Computed values

DFT (PBEsol) run on cubic PbTiO3 finished: theoretical band gap = 1.42 eV
HSE06@PBE run on MoS2, free-standing 2D crystal, lattice fixed to that of MoSe2 finished: theoretical band gap = 1.49 eV